r²SCAN run on Al4ZnRh5 [P4/mmm] finished: number of electrons in occupied 4d states per Rh atom = 8.5, mean energy of the filled rhodium 4d states measured from the Fermi level = -3.13 eV, number of electrons in occupied 3d states per Zn atom = 10, mean energy of the filled zinc 3d states measured from the Fermi level = -7.17 eV, number of electrons in occupied 3p states per Al atom = 2.1, mean energy of the filled aluminum 3p states measured from the Fermi level = -4.57 eV
r²SCAN run on AlHf4Sc [C2/m] finished: bulk resistivity times mean free path along the axis where the product is largest = 27.4 ×10⁻¹⁶ Ω m²
r2SCAN+U run on Ta3UK4O12 [Im-3m] finished: EFG tensor eigenvalue V_zz for K = 1.08 ×10²¹ V/m², quadrupole asymmetry parameter for potassium = 0.00, magnitude of e²qQ/h at the K site = 1.57 MHz, highest NQR transition frequency for K = 0.784 MHz, EFG tensor eigenvalue V_zz for Ta = -21.9 ×10²¹ V/m², quadrupole asymmetry parameter for tantalum = 0.00
r2SCAN+rVV10 shifted to the HSE06 gap run on C11H21O2P [P-1] finished: refractive index in the long-wavelength limit = 1.63, high-frequency dielectric constant = 2.67, refractive index at 589 nm = 1.65, double refraction at long wavelengths = 0.119, Δn at 589 nm = 0.133, Abbe number = 46
r²SCAN run on Ga3PdCa2 [Fmmm] finished: interband ε_2 at 0.5 eV = 38, interband ε_2 at 0.75 eV = 25, interband ε_2 at 1 eV = 25, interband ε_2 at 1.25 eV = 22, interband ε_2 at 1.5 eV = 16, interband ε_2 at 2 eV = 12
r2SCAN+rVV10 run on RbAgCmTe3 [Cmcm] finished: absolute local spin moment on curium including SOC = 6.63 μB
r²SCAN run on D022-ScAl3 [I4/mmm] finished: ω_p = 6.20 eV, Fermi velocity v_F (rms) = 7.44 ×10⁵ m/s, product of electrical resistivity ρ and carrier mean free path λ = 9.67 ×10⁻¹⁶ Ω m², smallest intraband plasma frequency = 5.82 eV, largest principal value of ω_p = 6.89 eV, ρ × λ (best axis) = 7.75 ×10⁻¹⁶ Ω m²
r²SCAN run on LaTeO4F [C2/m] finished: effective mass of holes at 8° to the ab-plane normal = 4.0 mₑ, m_h* (8° from a) = 11 mₑ, m_h* along b = 42 mₑ
r2SCAN+rVV10 shifted to the HSE06 gap run on PSF3 (thiophosphoryl fluoride) [P21/c] finished: refractive index at 589 nm at 22° to the c axis = 1.51, refractive index at 589 nm in a direction 56° from the a axis = 1.57, real part of the refractive index for E ∥ b at 589 nm = 1.71
r²SCAN run on ZrCrAgS4 [P2] finished: hull distance = 28 meV/atom, cohesive energy (E_coh) = 4.57 eV per atom, volumetric mass density = 4.36 g/cm^3
r²SCAN run on K3Ca2OsO6 [C2/m] finished: Os-projected spin moment magnitude from a calculation with spin-orbit coupling = 1.40 μB
r²SCAN run on Ti3Ru4Zn [P4/mmm] finished: K_0 = 221 GPa